VKRb2F6 (P-1, no. 2) was studied in r2SCAN+U, where its distance to the next valence band of its spin equals 0.00 eV.
Ga3IrSc4 (Pmm2, no. 25) was studied in DFT (r2SCAN), where its wavelength (dip in reflectance) equals 460 nm and its reflectance (dip in reflectance) equals 42 %.
InPtCoTi (F-43m, no. 216) was studied in DFT (r2SCAN), where its states at the Fermi level per eV per atom of its element (Ti 3d) equals 0.55, its states at the Fermi level per eV per atom of its element (Co 3d) equals 0.098, its states at the Fermi level per eV per atom of its element (Pt 5d) equals 0.12, its states at the Fermi level per eV per atom of its element (In 5s) equals 0.005 and its states at the Fermi level per eV per atom of its element (In 5p) equals 0.10.
Zn6MnSc2 (P-3m1, no. 164) was studied in DFT (r2SCAN), where its largest spin moment within a sphere equals 3.62 μB.
Within r2SCAN+rVV10, BaLaCuSe3 (Cmcm) is found to have a bulk modulus of 47 GPa.
BaNa2Rb2Sb2 (R-3m, no. 166) was studied in r2SCAN+rVV10, where its mean Bader basin volume (Rb) equals 33.0 Å³, its mean Bader basin volume (Na) equals 11.5 Å³, its mean Bader basin volume (Ba) equals 31.5 Å³ and its mean Bader basin volume (Sb) equals 67.3 Å³.
Ti3Hf2ScN6 (C2/m, no. 12) was studied in DFT (r2SCAN), where its reflectance (450 nm) equals 22 %, its reflectance (550 nm) equals 66 %, its reflectance (633 nm) equals 80 % and its reflectance (650 nm) equals 81 %.
shandite-type Tl2Pd3S2 was studied in DFT (r2SCAN), where its absorption of a small sphere in water (400 to 700 nm) equals 21 μm²/μm³ and its absorption of a small sphere in water (700 to 1350 nm) equals 8.2 μm²/μm³.
InIr2RhMg2Y3 (Amm2, no. 38) was studied in DFT (r2SCAN), where its reflectance (450 nm) equals 55 %, its reflectance (550 nm) equals 54 %, its reflectance (633 nm) equals 55 % and its reflectance (650 nm) equals 56 %.
Within DFT (r2SCAN), double perovskite GaNaK2F6 is found to have a mean Bader basin volume (K) of 18.6 Å³, a mean Bader basin volume (Na) of 7.3 Å³, a mean Bader basin volume (Ga) of 6.3 Å³ and a mean Bader basin volume (F) of 14.6 Å³.
Within DFT (r2SCAN), Cu8Ti (I4/mmm, no. 139) is found to have a formation energy of 0.0 eV per atom.
GaV4Ge (P4/mmm, no. 123) was studied in DFT (r2SCAN), where its shear modulus equals 93.4 GPa, its Young's modulus equals 227 GPa, its Poisson ratio equals 0.21, its density equals 6.91 g/cm³, its hydrostatic bulk modulus equals 132 GPa and its universal anisotropy index equals 0.27.
C8H9CuN5O3S (P-1, no. 2) was studied in r2SCAN+rVV10, where its site moments (Cu) equals 0.57 μB and its site moments (S) equals 0.06 μB.
Within DFT (r2SCAN), Cd2NaRb3F9 (P-3m1, no. 164) is found to have a states at the Fermi level of 0.21 per eV per atom.
Within DFT (r2SCAN), Ga2Fe2Sc2C (C2/m, no. 12) is found to have a volume of 15 Å³ per atom.
Within DFT (r2SCAN), Al2GaMg6 (C2/c, no. 15) is found to have a reflectance (450 nm) of 85 %, a reflectance (550 nm) of 85 %, a reflectance (633 nm) of 84 % and a reflectance (650 nm) of 84 %.